Calculated properties

KNaAu2Te2 in Amm2 / r2SCAN+D3(BJ) / directionally averaged hole effective mass (harmonic mean): 0.564 mₑ
KIrTe2 in P63/mmc, #194 / vdW-DF3-opt2 / directionally averaged hole effective mass (harmonic mean): 0.740 mₑ